First-principles data

(NH<sub>4</sub>)<sub>2</sub>CrO<sub>4</sub> (space group C2/m)
functional: r2SCAN+rVV10 shifted to the HSE06 gap
photon energy at which the direct absorption coefficient reaches 1 μm⁻¹: 4.54 eV
theoretical E<sub>onset</sub> − E<sub>g</sub>: 0.18 eV
photon energy at which the direct absorption coefficient reaches 10 μm⁻¹: 4.59 eV
α at 589 nm (direct transitions only): 0.00 per μm
ideal solar cell efficiency η (thickness L = 0.5 μm, direct absorption): 0.0 %

potassium calcium thorium selenide K<sub>2</sub>CaThSe<sub>4</sub> (space group P2/m)
functional: r2SCAN+rVV10 shifted to the HSE06 gap
photon energy at which the direct absorption coefficient reaches 1 μm⁻¹: 3.38 eV
theoretical E<sub>onset</sub> − E<sub>g</sub>: 0.61 eV
photon energy at which the direct absorption coefficient reaches 10 μm⁻¹: 3.66 eV
α at 589 nm (direct transitions only): 0.00 per μm
ideal solar cell efficiency η (thickness L = 0.5 μm, direct absorption): 2.3 %

Rb<sub>2</sub>Ti(PO<sub>4</sub>)<sub>2</sub> (space group P-3)
functional: r2SCAN shifted to the HSE06 gap
photon energy at which the direct absorption coefficient reaches 1 μm⁻¹: 4.60 eV
theoretical E<sub>onset</sub> − E<sub>g</sub>: 0.06 eV
photon energy at which the direct absorption coefficient reaches 10 μm⁻¹: 4.76 eV
α at 589 nm (direct transitions only): 0.00 per μm
ideal solar cell efficiency η (thickness L = 0.5 μm, direct absorption): 0.0 %

Zn<sub>2</sub>(SeO<sub>3</sub>)F<sub>2</sub> (space group Pnma)
functional: r2SCAN shifted to the HSE06 gap
photon energy at which the direct absorption coefficient reaches 1 μm⁻¹: 6.19 eV
theoretical E<sub>onset</sub> − E<sub>g</sub>: 0.00 eV
photon energy at which the direct absorption coefficient reaches 10 μm⁻¹: 6.56 eV
α at 589 nm (direct transitions only): 0.00 per μm
ideal solar cell efficiency η (thickness L = 0.5 μm, direct absorption): 0.0 %

CsTbGeBr6 (space group P312)
functional: r2SCAN+rVV10 shifted to the HSE06 gap
remark: 4f levels left out
photon energy at which the direct absorption coefficient reaches 1 μm⁻¹: 4.44 eV
theoretical E<sub>onset</sub> − E<sub>g</sub>: 0.02 eV
photon energy at which the direct absorption coefficient reaches 10 μm⁻¹: 4.49 eV
α at 589 nm (direct transitions only): 0.00 per μm
ideal solar cell efficiency η (thickness L = 0.5 μm, direct absorption): 0.0 %

C<sub>11</sub>H<sub>19</sub>NO<sub>4</sub> (space group P1)
functional: r2SCAN+rVV10 shifted to the HSE06 gap
photon energy at which the direct absorption coefficient reaches 1 μm⁻¹: 6.29 eV
theoretical E<sub>onset</sub> − E<sub>g</sub>: 0.09 eV
photon energy at which the direct absorption coefficient reaches 10 μm⁻¹: 6.33 eV
α at 589 nm (direct transitions only): 0.00 per μm
ideal solar cell efficiency η (thickness L = 0.5 μm, direct absorption): 0.0 %

Eu<sub>2</sub>(C<sub>2</sub>O<sub>4</sub>)(HPO<sub>3</sub>)<sub>2</sub>·4H<sub>2</sub>O (space group P-1)
functional: r2SCAN shifted to the HSE06 gap
photon energy at which the direct absorption coefficient reaches 1 μm⁻¹: 3.30 eV
theoretical E<sub>onset</sub> − E<sub>g</sub>: 0.03 eV
photon energy at which the direct absorption coefficient reaches 10 μm⁻¹: 3.45 eV
α at 589 nm (direct transitions only): 0.00 per μm
ideal solar cell efficiency η (thickness L = 0.5 μm, direct absorption): 2.2 %

strontium cerium manganese oxide Sr<sub>2</sub>CeMnO<sub>6</sub> (space group P2<sub>1</sub>/c)
functional: r2SCAN+U shifted to the HSE06 gap
photon energy at which the direct absorption coefficient reaches 1 μm⁻¹: 3.78 eV
theoretical E<sub>onset</sub> − E<sub>g</sub>: 0.01 eV
photon energy at which the direct absorption coefficient reaches 10 μm⁻¹: 3.86 eV
α at 589 nm (direct transitions only): 0.00 per μm
ideal solar cell efficiency η (thickness L = 0.5 μm, direct absorption): 0.3 %

C<sub>8</sub>H<sub>9</sub>NOS (space group P-1)
functional: r2SCAN+rVV10 shifted to the HSE06 gap
photon energy at which the direct absorption coefficient reaches 1 μm⁻¹: 4.51 eV
theoretical E<sub>onset</sub> − E<sub>g</sub>: 0.04 eV
photon energy at which the direct absorption coefficient reaches 10 μm⁻¹: 4.69 eV
α at 589 nm (direct transitions only): 0.00 per μm
ideal solar cell efficiency η (thickness L = 0.5 μm, direct absorption): 0.0 %

CuC<sub>3</sub>N<sub>2</sub>H<sub>4</sub>Cl<sub>3</sub> (space group P-1)
functional: r2SCAN+rVV10 shifted to the HSE06 gap
photon energy at which the direct absorption coefficient reaches 1 μm⁻¹: 2.94 eV
theoretical E<sub>onset</sub> − E<sub>g</sub>: 0.02 eV
photon energy at which the direct absorption coefficient reaches 10 μm⁻¹: 2.95 eV
α at 589 nm (direct transitions only): 0.00 per μm
ideal solar cell efficiency η (thickness L = 0.5 μm, direct absorption): 4.8 %

C<sub>24</sub>H<sub>27</sub>N<sub>3</sub>O<sub>8</sub>SZn (space group P1)
functional: r2SCAN+rVV10 shifted to the HSE06 gap
photon energy at which the direct absorption coefficient reaches 1 μm⁻¹: 3.52 eV
theoretical E<sub>onset</sub> − E<sub>g</sub>: 0.03 eV
photon energy at which the direct absorption coefficient reaches 10 μm⁻¹: 3.52 eV
α at 589 nm (direct transitions only): 0.00 per μm
ideal solar cell efficiency η (thickness L = 0.5 μm, direct absorption): 1.2 %

SbCl4F (space group I-4)
functional: r2SCAN+rVV10 shifted to the HSE06 gap
photon energy at which the direct absorption coefficient reaches 1 μm⁻¹: 3.02 eV
theoretical E<sub>onset</sub> − E<sub>g</sub>: 0.23 eV
photon energy at which the direct absorption coefficient reaches 10 μm⁻¹: 4.29 eV
α at 589 nm (direct transitions only): 0.00 per μm
ideal solar cell efficiency η (thickness L = 0.5 μm, direct absorption): 4.2 %

thallium strontium plutonium bromide TlSrPuBr<sub>6</sub> (space group P-31c)
functional: r2SCAN+rVV10 shifted to the HSE06 gap
photon energy at which the direct absorption coefficient reaches 1 μm⁻¹: 3.66 eV
theoretical E<sub>onset</sub> − E<sub>g</sub>: 0.31 eV
photon energy at which the direct absorption coefficient reaches 10 μm⁻¹: 5.72 eV
α at 589 nm (direct transitions only): 0.00 per μm
ideal solar cell efficiency η (thickness L = 0.5 μm, direct absorption): 0.3 %

CdC<sub>5</sub>ONH<sub>5</sub>Cl<sub>2</sub> (space group C2/c)
functional: r2SCAN+rVV10 shifted to the HSE06 gap
photon energy at which the direct absorption coefficient reaches 1 μm⁻¹: 5.13 eV
theoretical E<sub>onset</sub> − E<sub>g</sub>: 0.56 eV
photon energy at which the direct absorption coefficient reaches 10 μm⁻¹: 5.17 eV
α at 589 nm (direct transitions only): 0.00 per μm
ideal solar cell efficiency η (thickness L = 0.5 μm, direct absorption): 0.0 %

magnesium manganese telluride MgMnTe<sub>2</sub> (space group P-4m2)
functional: r2SCAN+rVV10 shifted to the HSE06 gap
photon energy at which the direct absorption coefficient reaches 1 μm⁻¹: 3.28 eV
theoretical E<sub>onset</sub> − E<sub>g</sub>: 0.05 eV
photon energy at which the direct absorption coefficient reaches 10 μm⁻¹: 3.49 eV
α at 589 nm (direct transitions only): 0.00 per μm
ideal solar cell efficiency η (thickness L = 0.5 μm, direct absorption): 2.4 %

strontium cobalt fluoride SrCoF<sub>4</sub> (space group I4<sub>1</sub>/a)
functional: r2SCAN+U shifted to the HSE06 gap
photon energy at which the direct absorption coefficient reaches 1 μm⁻¹: 5.67 eV
theoretical E<sub>onset</sub> − E<sub>g</sub>: 0.01 eV
photon energy at which the direct absorption coefficient reaches 10 μm⁻¹: 8.25 eV
α at 589 nm (direct transitions only): 0.00 per μm
ideal solar cell efficiency η (thickness L = 0.5 μm, direct absorption): 0.0 %

Co<sub>2</sub>(SeO<sub>3</sub>)Cl<sub>2</sub> (space group P2<sub>1</sub>/m)
functional: r2SCAN+U+rVV10 shifted to the HSE06 gap
photon energy at which the direct absorption coefficient reaches 1 μm⁻¹: 4.12 eV
theoretical E<sub>onset</sub> − E<sub>g</sub>: 0.01 eV
photon energy at which the direct absorption coefficient reaches 10 μm⁻¹: 4.55 eV
α at 589 nm (direct transitions only): 0.00 per μm
ideal solar cell efficiency η (thickness L = 0.5 μm, direct absorption): 0.0 %

AcAg(SeO<sub>3</sub>)<sub>2</sub> (space group R-3)
functional: r2SCAN shifted to the HSE06 gap
photon energy at which the direct absorption coefficient reaches 1 μm⁻¹: 5.26 eV
theoretical E<sub>onset</sub> − E<sub>g</sub>: 0.12 eV
photon energy at which the direct absorption coefficient reaches 10 μm⁻¹: 5.78 eV
α at 589 nm (direct transitions only): 0.00 per μm
ideal solar cell efficiency η (thickness L = 0.5 μm, direct absorption): 0.0 %

C<sub>11</sub>H<sub>13</sub>BrN<sub>2</sub>O (space group P2<sub>1</sub>)
functional: r2SCAN+rVV10 shifted to the HSE06 gap
photon energy at which the direct absorption coefficient reaches 1 μm⁻¹: 4.99 eV
theoretical E<sub>onset</sub> − E<sub>g</sub>: 0.06 eV
photon energy at which the direct absorption coefficient reaches 10 μm⁻¹: 5.10 eV
α at 589 nm (direct transitions only): 0.00 per μm
ideal solar cell efficiency η (thickness L = 0.5 μm, direct absorption): 0.0 %

cesium zinc iodide CsZnI<sub>3</sub> (space group Cmc2<sub>1</sub>)
functional: r2SCAN shifted to the HSE06 gap + SOC
photon energy at which the direct absorption coefficient reaches 1 μm⁻¹: 3.85 eV
theoretical E<sub>onset</sub> − E<sub>g</sub>: 0.05 eV
photon energy at which the direct absorption coefficient reaches 10 μm⁻¹: 4.42 eV
α at 589 nm (direct transitions only): 0.00 per μm
ideal solar cell efficiency η (thickness L = 0.5 μm, direct absorption): 0.2 %

NaTbSeS (space group R3m)
functional: r2SCAN shifted to the HSE06 gap
remark: 4f levels left out
photon energy at which the direct absorption coefficient reaches 1 μm⁻¹: 3.69 eV
theoretical E<sub>onset</sub> − E<sub>g</sub>: 0.90 eV
photon energy at which the direct absorption coefficient reaches 10 μm⁻¹: 3.79 eV
α at 589 nm (direct transitions only): 0.00 per μm
ideal solar cell efficiency η (thickness L = 0.5 μm, direct absorption): 0.4 %

C14H14O2 (space group P-1)
functional: r2SCAN+rVV10 shifted to the HSE06 gap
photon energy at which the direct absorption coefficient reaches 1 μm⁻¹: 4.81 eV
theoretical E<sub>onset</sub> − E<sub>g</sub>: 0.00 eV
photon energy at which the direct absorption coefficient reaches 10 μm⁻¹: 5.25 eV
α at 589 nm (direct transitions only): 0.00 per μm
ideal solar cell efficiency η (thickness L = 0.5 μm, direct absorption): 0.0 %

CuPuH2Cl8 (space group P-1)
functional: r2SCAN+rVV10 shifted to the HSE06 gap
photon energy at which the direct absorption coefficient reaches 1 μm⁻¹: 2.87 eV
theoretical E<sub>onset</sub> − E<sub>g</sub>: 0.14 eV
photon energy at which the direct absorption coefficient reaches 10 μm⁻¹: 3.47 eV
α at 589 nm (direct transitions only): 0.00 per μm
ideal solar cell efficiency η (thickness L = 0.5 μm, direct absorption): 6.0 %

gadolinium titanium oxide Gd<sub>2</sub>TiO<sub>5</sub> (space group P2<sub>1</sub>/c)
functional: r2SCAN shifted to the HSE06 gap
photon energy at which the direct absorption coefficient reaches 1 μm⁻¹: 5.71 eV
theoretical E<sub>onset</sub> − E<sub>g</sub>: 0.19 eV
photon energy at which the direct absorption coefficient reaches 10 μm⁻¹: 6.04 eV
α at 589 nm (direct transitions only): 0.00 per μm
ideal solar cell efficiency η (thickness L = 0.5 μm, direct absorption): 0.0 %